DFT results

reaction Ru(PhEt)(chd)* → Ru(cyclo[CH2CHCHCHCHCH])(PhEt)* + H* on Ru(0001) precovered with 3.8 NH per nm², 1.59 nm² cell, PhEt: ethylbenzene, chd: 1,3-cyclohexadiene
functional: rev-vdW-DF2
d(C–H) at the transition state for the bond being cleaved: 1.59 Å
TS imaginary mode frequency with a frozen slab (absolute value): 895 1/cm
transition-state net Bader charge of the adsorbate: -0.16 e
ZPVE correction to the forward barrier height: -0.14 eV

the reaction CH2CNH* → CHCNH* + H* on Rh(111)
functional: rev-vdW-DF2
d(C–H) at the transition state for the bond being cleaved: 1.59 Å
TS imaginary mode frequency with a frozen slab (absolute value): 825 1/cm
transition-state net Bader charge of the adsorbate: -0.39 e
ZPVE correction to the forward barrier height: -0.16 eV

C2H5 + O → C2H4 + OH reaction with all species adsorbed on Mo(111)
functional: rev-vdW-DF2
d(C–H) at the transition state for the bond being cleaved: 1.48 Å
r(H···O) of the newly forming bond in the transition structure: 1.24 Å
TS imaginary mode frequency with a frozen slab (absolute value): 1365 1/cm
transition-state net Bader charge of the adsorbate: -1.40 e
ZPVE correction to the forward barrier height: -0.13 eV